Calculated properties

formula & space group & system & theory & remark & electron effective mass m* [mₑ] \\
\hline
CsNa2F3 & #71 & - & r²SCAN+SOC & - & 0.52 \\
Ba2AuS2Cl & #12 & - & GGA-PBEsol & doubtful: the cells may differ in a second way, such as a distortion that only some of them made, so their differences needn't come from the stated change & 1.06 \\
Al2AsN & #8 & - & HSE & - & 0.22 \\
Pb3ZnSTe2Se & #6 & - & GGA-PBEsol & - & 0.20 \\
CsRbNa4AsP & #5 & - & rMS-RPBEl & - & 0.16 \\
rubidium hexachlorotellurate & #87 & - & r²SCAN & - & 0.61 \\
Ca3Mg6Sb2PAs3 & #157 & - & LDA & - & 0.33 \\
CsBiSTe & #160 & - & LDA & - & 0.15 \\
CaSn2S5 & Pmmn & sheet, 1 layer & rVV10 & - & 0.31 \\
Al2NP & #1 & - & r²SCAN & - & 0.41 \\
Mg4HgSeTe4 & #44 & - & GGA-PBEsol & - & 0.16 \\
SnWMoS6 & #8 & - & LDA & - & 0.93 \\
Ba2As3P3 & #8 & - & mBEEF & - & 0.43 \\
BeMg2TeSeS & #8 & - & GGA-PBEsol & - & 0.24 \\
magnesium thioaluminate & #121 & - & LDA & - & 0.42 \\
K2LiScCl6 & I4/m & - & HISS & doubtful & 2.82 \\
SrCuInSe3 & #11 & - & r²SCAN & - & 0.17 \\
Ba2SiSe2S2 & #11 & - & GGA-PBEsol & - & 0.49 \\
Cs2AuBr7 & #139 & - & HSE & - & 0.52 \\
MgCd3Te3Se & #160 & - & SCAN & - & 0.12 \\
NiVO4 & #15 & - & r²SCAN+rVV10 & - & 2.40 \\
Ba3SrRh2H10 & #25 & - & GGA-PBEsol & - & 0.73 \\
Cd4HgS4Se & #44 & - & r²SCAN & - & 0.11 \\
CaSn2Br6 & #12 & atomically thin sheet, 3-layer stack & LDA & - & 0.42 \\